Calculated properties

formula & symmetry & theory & remark & result \\
\hline
Ba2Co3IrCu2 & Pm & r2SCAN+rVV10 & doubtful: it includes the strain energy of another functional's geometry & formation energy referenced to the R3m phases of BaIr$_2$Cu and BaCo$_2$Cu -40.07 meV/atom \\
Ba$_2$CoIr$_3$Cu$_2$ & Pm & GGA-PBEsol & - & formation energy referenced to the R3m phases of BaIr$_2$Cu and BaCo$_2$Cu -22.99 meV/atom; Hill-averaged Poisson ratio 0.318; longitudinal wave velocity of the polycrystalline aggregate 3.711 km/s; v$_t$ (polycrystal) 1.919 km/s; Debye temperature (elastic) 229.7 K \\